La3LuSc2O9 in P3m1, No. 156
functional: r2SCAN
electron effective mass m*: 1.81 m₀

vacancy-ordered double perovskite Rb2SeBr6, +2.4% uniaxial strain along [111], other dimensions held
functional: TASK
remark: doubtful
electron effective mass m*: 0.61 m₀

Bi2GaS4I in C2/m, No. 12
functional: r2SCAN
electron effective mass m*: 0.41 m₀

AuGaOS in P21/c, No. 14
functional: WC
electron effective mass m*: 0.70 m₀

Ga4B3As7 in R3m, No. 160
functional: r2SCAN
electron effective mass m*: 0.13 m₀

monoclinic Ba2BiTaO6
functional: GLLB-SC
electron effective mass m*: 0.59 m₀

Ca2NbN3 in C2/c, -1% biaxial strain in the (010) plane
functional: r2SCAN
electron effective mass m*: 1.00 m₀

CuAsO4 in C2/m, No. 12
functional: r²SCAN+D3(BJ)
remark: doubtful
electron effective mass m*: 5.09 m₀